Compound; Space group; Case; Functional; Remark; Result
wurtzite AlSb(11-20) surface; -; 13.1 Å thick; WC; doubtful: it includes the strain energy of another functional's geometry; surface energy per unit area 0.59 J/m^2
magnesium zinc oxide MgZn3O4; R3m; (11-20) surface, 6.5 Å thick; SevenNet-l3i5 (machine-learned potential); -; surface energy per unit area 0.98 J/m^2
Fe2CoPd intermetallic; P4/mmm; (110) surface, 7.6 Å thick; GGA-PBEsol; -; "average DOS within approximately ±0.2 eV of the Fermi level 0.901 states/eV per atom; largest single-site spin moment (m_max) 2.947 Bohr magnetons"
indium aluminum nitride InAl3N4; Cm; neutral hydrogen interstitial defect (H_i), 32-atom supercell; GGA-PBE; -; "computed largest spacing between adjacent energy levels near the Fermi level 2.038 eV; computed occupied-unoccupied gap 0.000 eV"